Pt3 Re1 [P6_3/mmc] | r2SCAN | lowest zone-centre optic mode frequency (negative when imaginary): 63.47 1/cm
Au6 Ga1 Zn1 [P-6m2] | PET-OMAD-S (machine-learned potential) | lowest zone-centre optic mode frequency (negative when imaginary): 23.00 1/cm
Bi2Sb4SeTe8 [P3m1] | PET-OMat-S+D3(BJ) (machine-learned potential) | lowest zone-centre optic mode frequency (negative when imaginary): 16.89 1/cm
MnAu6Ag2 [C2/m] | PET-OMat-S (machine-learned potential) | lowest zone-centre optic mode frequency (negative when imaginary): 44.56 1/cm